Q: What does r2SCAN+rVV10 give for a neutral fluorine monovacancy in MnHgF6 (R-3, #148) (calculated in a cell of 32 atoms)?
A: The net spin moment of the cell is 13 μB and the largest spin moment on one atom is 3.317 μB.

Q: What does hybrid DFT (HSE06) give for the Pt4Fe3Ti2(001) surface (C2/m, #12) (d_slab = 23.0 Å)?
A: The magnetic moment is 1.1 μB/atom.

Task: estimate the r2SCAN+SOC result for the TlAuS2(100) surface (P4/mbm, #127) (d_slab = 7.4 Å).
Answer: electron affinity 4.9 eV

Q: What does hybrid DFT (HSE06) give for a neutral oxygen monovacancy (site 3 of 3) in MnV3Zn2O8 (C2/m, #12) (calculated in a cell of 28 atoms)?
A: The density of states within about 0.4 eV of the Fermi level is 0.004 states/eV per atom, the net spin moment of the cell is 4 μB and the largest spin moment on one atom is 3.578 μB.

Q: What does r2SCAN+SOC give for Ag4Cu2Al7In (Cm) (far pair) (remark: doubtful: it includes the strain energy of another functional's geometry)?
A: The interaction energy of the pair (negative for attraction) is -0.138 eV.

Task: estimate the DFT (r2SCAN) result for Zn2Au3AgMg2Sr2 (C2, #5).
Answer: density of states within about 0.4 eV of the Fermi level 0.439 states/eV per atom

Q: What does DFT (PBEsol) give for the AgNaF2(100) surface (R-3m, #166) (d_slab = 13.6 Å)?
A: The ionization potential is 5.8 eV.

Q: What does DFT (r2SCAN) give for Sc substituting for Al in 2H-CuAlO2 (P63/mmc) (1 in 8)?
A: The lattice constant a is 2.895 Å, the lattice constant c is 11.30 Å, the mean distance from the doped site to its 6 nearest neighbours is 2.045 Å and the change in volume per atom is 3.584 %.

Task: estimate the DFT (r2SCAN) result for NbTaZnN4 (Imma, #74).
Answer: electron effective mass 0.18 m_e

Task: estimate the r2SCAN-L result for Al2PtHf6 (P-62m, #189).
Answer: density of states within about 0.4 eV of the Fermi level 0.819 states/eV per atom

Q: What does rVV10 give for In2SeS (Pmn2_1, #31) (remark: without LO-TO splitting)?
A: The highest zone-center phonon is 271 cm-1.

Task: estimate the DFT-LDA result for a neutral indium antisite on the gallium site (site 1 of 5) in a sheet of Ga5InTeSe5 (calculated in a cell of 36 atoms).
Answer: electron affinity 4.3 eV

Task: estimate the r2SCAN+SOC result for Lu2AlGaC2 (Pm) (remark: doubtful: it includes the strain energy of another functional's geometry).
Answer: energy of mixing from LuAlC and LuGaC in the Cmcm structure -5.261 meV/atom

Task: estimate the hybrid DFT (HSE06) result for ruthenium substituting for rhodium in RhCaGe2 (C2/m, #12) (1 out of 8).
Answer: density of states within about 0.4 eV of the Fermi level 0.412 states/eV per atom

Q: What does vdW-DF2 give for HfZr5P6 (C2/m)?
A: The density of states within about 0.4 eV of the Fermi level is 0.527 states/eV per atom.

Q: What does DFT (r2SCAN) give for the Cu4Pt5(100) surface (I4/mmm, #139) (d_slab = 8.1 Å)?
A: The mean distance to the nearest neighbour is 2.571 Å, the distance between the film's outermost nuclei is 6.571 Å and the shortest distance between two atoms is 2.543 Å.